{"compound": "antimony in copper at +0.9 GPa and 230 °C", "method": "LDA", "remark": "positive pressure is hydrostatic tension", "binding energy of the vacancy–solute complex [eV]": 0.590, "solute-induced relaxation volume [Å3]": 11.0, "activation energy for solute diffusion [eV]": 1.62, "log10 of the impurity diffusion coefficient in cm² s⁻¹": -18.26}
{"compound": "antimony in silver at +0.6 GPa and 285 °C", "method": "DFT (PBEsol)", "remark": "positive pressure is hydrostatic tension", "binding energy of the vacancy–solute complex [eV]": 0.219, "exchange barrier E_ex [eV]": 0.503, "solute-induced relaxation volume [Å3]": 6.74}